Within transition-state theory on ωB97M(2)//PBE0-D3(BJ) with Lindemann falloff, the gas-phase reaction Zr(CH3)2Cp2 → Zr(CH2)Cp2 + CH4 (remark: the same calculation in ωB97M-V missed its lab check on main-group rates) is found to have a log10 of the rate constant in s⁻¹ (300 °C, in 100 Pa of N2) of -2.4.

The reaction Hf(NMe2)4 → Hf(NMe2)3* + NMe2* (Hf(NMe2)4 = tetrakis(dimethylamido)hafnium) at a full inhibitor layer of aniline (bound by aniline → C6H6N* + ½ H2; 2.0 per nm²), less one molecule per cell, on clean Co(0001) surface (supercell area 1.47 nm², p_gas = 10 Pa) was studied in transition-state theory on optB88-vdW//r2SCAN+rVV10 (remark: not checked against measurements; from a constrained structure, not a true saddle; the top may be a constrained point on the way into the layer; with estimated vibrations), where its Arrhenius activation energy of the reaction from the adsorbed state (250 °C) equals 0.12 eV, its log10 of the rate constant of the reaction from the adsorbed state in s⁻¹ (250 °C) equals 10.9, its log10 of the reverse rate constant in s⁻¹ (250 °C) equals 9.3 and its log10 of the forward rate per site in s⁻¹, ignoring the reverse reaction (250 °C) equals 4.1.

Within LAK + Landauer transport, B solutes at the symmetric Σ11 (113)[11̄0] tilt boundary in fcc Ir (interstitial solute, 2.72×10¹⁴ atoms/cm²) (remark: the same calculation in r2SCAN missed its lab check on pure metals' clean boundaries; may not be converged) is found to have a specific resistance added to the clean boundary's of 0.003 fΩ m², a specific resistance of 0.301 fΩ m², a mean electron reflection probability of 37.7 % and a Landauer conductance per area of 1.250 ×10¹⁵ S/m².

Within HSE06-D3(BJ)//r2SCAN+rVV10, the reaction Si-H* + Ru(EtCp)2 → Si-Ru(EtCp)* + EtCpH (Ru(EtCp)2 = bis(ethylcyclopentadienyl)ruthenium) at a full inhibitor layer of (dimethylamino)trimethylsilane (bound by SiMe3(NMe2) + H* → SiC3H9* + C2H7N; 3.4 per nm²) on silicon (100)-(2×1) surface in which every dimer carries one OH group and one hydrogen atom (OH always on the same side of the row) (surface cell area 1.18 nm²) (remark: not checked against measurements; from a constrained structure, not a true saddle) is found to have a transition-state energy (relative to the separated reactants) of 7.08 eV.

Within ωB97M-V//ωB97X-D3(BJ), the gas-phase dissociation Sb(SiMe3)⁻ → Sb⁻ + SiMe3 (remark: not checked against measurements) is found to have a dissociation energy at 0 K of 2.82 eV.

The initial uptake of tetrakis(tert-butoxo)hafnium after the inhibitor trimethoxy(propyl)silane (100 Pa; a full layer wherever it stays) on bare W(110) versus amorphous Si3N4 with 4.3 NH2 and 4.3 NH per nm² (precursor at 10 Pa) was studied in transition-state theory on r2SCAN+rVV10 (no better than guessing on published processes) (remark: this method missed its lab check on sticking probabilities; first steps on ideal surfaces, not a film's selectivity; one patch of a glass that a learned potential made; the slab has a lower form; this approach missed its lab check on selectivity), where its log10 of the uptake rate on W(110) over that on Si3N4 (150 °C) equals -20.6.

The reaction [C2H3O2]* + HfI4 → I* + [C2H3O2]HfI3* at a full inhibitor layer of acetic acid (bound by AcOH → C2H3O2* + ½ H2; 7.6 per nm²) on clean Ru(0001) surface (surface cell area 1.57 nm²) was studied in r2SCAN+rVV10, where its Bader charge of the reacting Ru atom at the transition state equals 0.07 e, its Bader charge of the reacting O atom at the transition state equals -1.23 e, its Bader charge of the reacting Hf atom at the transition state equals 2.18 e and its Bader charge of the reacting I atom at the transition state equals -0.34 e.

Within ωB97X-D3(BJ), the bimolecular gas-phase insertion step SiH₂ + MoOCl₄ → MoO(SiH₂Cl)Cl₃ (remark: a species has a lower, rearranged form) is found to have a Hirshfeld charge on the Mo in the product of 0.69 e and a Hirshfeld charge on the Si in the product of 0.20 e.

An O atom (bonded to 2 In and 2 Zn; 3.10 Å from the defect) at interstitial H (charge -1; as a hydroxyl; nearest metals Zn at 2.4 Å, Zn at 2.5 Å, In at 2.7 Å, Zn at 2.9 Å and Zn at 3.3 Å) in amorphous In-Ga-Zn-O (In:Ga:Zn = 5:1:6) was studied in LAK on r2SCAN geometries (remark: such values missed their lab check; a learned potential made the glass; it may ionize in a larger cell; metals trap two of the electrons, and in HSE06 such forms are almost never as stable as charge +1; the sign means little, as η is near 1), where its quadrupole coupling C_Q of ¹⁷O equals -0.88 MHz.

Within PBEsol ΔSCF on HSE06 geometries, an O atom (bonded to 2 Si at 1.59 to 1.61 Å with an angle of 134°; 4.1 Å from the defect's centre; 0.7 Å into the amorphous SiO2 from the interface) at an O vacancy (charge 0; 2.7 Å into the amorphous SiO2 from the interface) in a stack of SiO2 on Si3N4 (remark: atoms' shifts narrowly missed their lab check; one small model of the interface) is found to have a core-level O 1s binding-energy shift (relative to the same atom without the defect) of -0.01 eV, an initial-state part of the O 1s shift (relative to the same atom without the defect) of -0.04 eV and a final-state (screening) part of the O 1s shift (relative to the same atom without the defect) of 0.03 eV.

magnesium- and vanadium-codoped wurtzite AlN, with 4.17% and 2.08% of cation sites occupied, respectively (cell and ions relaxed to zero stress, single Al₄₅Mg₂VN₄₈ SQS cell) was studied in HSE06, where its longitudinal sound speed along c at open circuit equals 10.82 km/s.

Within PBEsol, wurtzite AlN ((0001) film at +1% biaxial strain, single domain) (remark: not checked against measurements) is found to have an elastic constant C11 of 361 GPa, an elastic constant C12 of 122 GPa, an elastic constant C13 of 106 GPa, an elastic constant C33 of 325 GPa and an elastic constant C44 of 115 GPa.

Si-site P in the (112)[11̄0] symmetric tilt GB of MoSi₂ (C11b) (areal solute density 1.22 atoms/nm²) was studied in r2SCAN + Landauer transport (remark: this method missed its lab check on pure metals' clean boundaries; may not be converged; sensitive to the cell, as the crystal has few channels), where its specific resistance added to the clean boundary's equals -3.7 fΩ m², its specific resistance equals 11.2 fΩ m², its mean electron reflection probability equals 59.3 % and its Landauer conductance per area equals 0.05294 ×10¹⁵ S/m².

Within RPBE on rescaled rev-vdW-DF2 geometries, one iodine atom incorporated on the cobalt sublattice of CoSi at 3.0 Å below the Co/Si-terminated (100) face (I does not stay on-site when relaxed) (remark: the same calculation in rev-vdW-DF2 missed its lab check on pure metals; the clean slab may be magnetic; metastable, as a structure with a displaced host atom lies over 1 eV lower) is found to have a substitution energy (I taken from gaseous HI minus ½ H2, Co returned to ferromagnetic solid Co) of 7.60 eV.

A nearest-neighbor Hᵢ–Oᵢ pair in bixbyite In₂O₃ (Ia3̄, no. 206) (charge +1, C1 symmetry, local vibrational mode: the highest of 4, mainly a stretch of O-H) was studied in PBEsol at r2SCAN's lattice (remark: rough, as the stretch pulls hard on its neighbours), where its harmonic wavenumber (80-site cell, one k-point) equals 2119 cm-1.

Within r2SCAN+rVV10, the ligand transfer F* + HBr → Br* + HF, which hands Br to a top Zn atom (originally bonded to 4 F and 1 O) on fluorinated hexagonal wurtzite (P6_3mc) ZnO(101̄0) with 11.9 F/nm² (1.34 nm² supercell) (remark: the saddle covers only a later part of the step; the surface is metastable, as it has a lower form) is found to have a Bader charge of the reacting Zn atom at the transition state of 1.43 e, a Bader charge of the reacting F atom at the transition state of -0.76 e, a Bader charge of the reacting H atom at the transition state of 0.70 e and a Bader charge of the reacting Br atom at the transition state of -0.59 e.